crystal & symmetry & system & functional & remark & result \\
\hline
Si2N2O & Cmc21 & Al on Si's site next to Al on Si's site, charge +1, spin 3/2, about C1 symmetry & DD-PBE0 on HSE06 geometries & - & total aluminum spin population 0.00 electrons; total nitrogen spin population 2.82 electrons; total oxygen spin population 0.19 electrons; total silicon spin population -0.01 electrons \\
2H-AlN & - & Ti–Li defect pair (Ti_Al–Li_Al), 0 charge state, S = 1/2, symmetry close to Cs & HSE & - & total aluminum spin population 0.00 electrons; total lithium spin population 0.02 electrons; total nitrogen spin population 0.97 electrons; total titanium spin population 0.00 electrons \\
wurtzite GaN & P63mc & Al on Ga's site next to Mn on Ga's site, charge 0, spin 2, about Cs symmetry & DD-PBE0 on HSE06 geometries & - & total aluminum spin population 0.01 electrons; total gallium spin population 0.10 electrons; total manganese spin population 3.76 electrons; total nitrogen spin population 0.13 electrons \\
C & Fd-3m & B–Al defect pair (B_C–Al_C), defect charge -1, electron spin 1/2, point symmetry close to C_3v & DD-PBE0 on HSE06 geometries & - & total aluminum spin population 0.17 electrons; total boron spin population 0.45 electrons; total carbon spin population 0.38 electrons \\
sapphire (Al2O3) & - & Zr–Si defect pair (Zr_Al–Si_Al), q = -1, S = 1/2, approximately C1 symmetry & PBEsol on HSE06 geometries & this charge is never the stable one & total aluminum spin population 0.10 electrons; total oxygen spin population 0.34 electrons; total silicon spin population 0.02 electrons; total zirconium spin population 0.54 electrons \\
4H-SiC & P63mc & Al on Si's site next to B on C's site, 4H polytype, charge -1, spin 1/2, on the hexagonal site of Si and the quasi-cubic site of C, about Cs symmetry & HSE & - & total aluminum spin population 0.15 electrons; total boron spin population 0.47 electrons; total carbon spin population 0.30 electrons; total silicon spin population 0.08 electrons \\
β-Ga2O3 & C2/m & Al on Ga's site next to Li on Ga's site, charge -1, spin 1/2, on the Ga site with 4 O at a mean 1.84 Å and the Ga site with 6 O at a mean 2.00 Å, about C1 symmetry & PBEsol on HSE06 geometries & - & total aluminum spin population 0.00 electrons; total gallium spin population -0.01 electrons; total lithium spin population 0.00 electrons; total oxygen spin population 1.02 electrons \\
monoclinic ZrO2 & - & vacancy–Al defect pair (V_O–Al_Zr), net charge +2, electron spin 1/2, host O site with 3 bonds to Zr averaging 2.09 Å, symmetry close to C1 & HSE & - & total aluminum spin population -0.01 electrons; total oxygen spin population 1.02 electrons; total zirconium spin population -0.01 electrons \\